Ni2 Si2 Zr1 (space group I4/mmm) (biaxial ε_∥ = +1.2%, (001) plane) was studied in HSE06 hybrid DFT, where its calculated bandgap equals 0.0 eV.
ordered Mg₀.₇₅Cd₀.₂₅O (space group Pmm2) was studied in DD-RSH-CAM, where its calculated bandgap equals 4.0 eV.
C1 N1 Rb1 (space group Pmmn) (in the unit cell of KCN) was studied in TM, where its calculated bandgap equals 4.8 eV.
Within r2SCAN meta-GGA, CaVZnF6 (space group P312) is found to have a calculated bandgap of 1.4 eV.
Within DD-r2SCANH, B3 Ca5 F1 O9 (space group Cm) (uniaxially strained by +1.5% along [010], zero transverse strain) is found to have a calculated bandgap of 8.0 eV.
Within DFT-LDA, B3 ZnO (uniaxial strain ε = -0.8% along [110]) is found to have a calculated bandgap of 0.6 eV. In the lab, unstrained ZnO (zinc blende, F-43m) shows a band gap of 3.27 eV.
Within DFT-LDA, Mg1 S2 Sn1 (space group P6₃mc) is found to have a calculated bandgap of 0.9 eV.
Within HLE16, MgAg2SiSe2S2 (space group Pc) is found to have a calculated bandgap of 2.5 eV.
C1 Si1 (space group P4₂/mnm) was studied in HSE06 hybrid DFT, where its calculated bandgap equals 3.0 eV. As measured, C1 Si1 (phase not stated) has a band gap of 2.86 eV (indirect).
Within DFT (PBEsol), Mo1 Pd1 Zr2 (space group P4/mmm) (in the unit cell of Ta₂MoPd) is found to have a calculated bandgap of 0.0 eV.
Within PBEsol+DMFT, Ga1 Hf2 Ni2 Sb1 (space group I4̄2d) is found to have a calculated bandgap of 0.4 eV.
In1 Ti1 (space group P4/mmm) was studied in TM, where its calculated bandgap equals 0.0 eV.
Within HSEsol, Ag3 Bi1 Se4 (space group C2/m) is found to have a calculated bandgap of 0.0 eV.
ordered Cd₀.₇₅Zn₀.₂₅S (space group I4̄2m) was studied in HSE06 hybrid DFT, where its calculated bandgap equals 2.3 eV.
Mg2HgZnSe4 (space group P3m1) was studied in HSE06 hybrid DFT, where its calculated bandgap equals 1.5 eV.
Within HSE06 hybrid DFT, Hf1 O2 (space group C2/m) (in the unit cell of TiO₂) is found to have a calculated bandgap of 6.4 eV. Measurements on Hf1 O2 (phase not stated) find a band gap of 5.6 eV (approximate, gate dielectric).
Within DFT-LDA, Cd1 Te3 Zn2 (space group Cmc2₁) is found to have a calculated bandgap of 1.1 eV.
Au2Tl2I3Br5 (space group P1) was studied in HSE06 hybrid DFT, where its calculated bandgap equals 1.0 eV.
Within HISS+SOC, B2 Co2 Mg1 (space group I4/mmm) is found to have a calculated bandgap of 0.0 eV.
ScY2N3 (space group Immm) was studied in HSE06 hybrid DFT, where its calculated bandgap equals 1.0 eV.
Within r2SCAN+D3(BJ), CsRb2KH4 (space group P4/mmm) is found to have a calculated bandgap of 2.5 eV.
Within DSH, Al3 In2 P4 Sb1 (space group R3m) (biaxial ε_∥ = +1%, (112̄0) plane) is found to have a calculated bandgap of 1.2 eV.
Within r2SCAN+D3(BJ), F1 H2 K2 Na1 (space group Cm) is found to have a calculated bandgap of 3.8 eV.
Within B3PW91, Ge1 Li1 P1 (space group R3m) is found to have a calculated bandgap of 1.3 eV.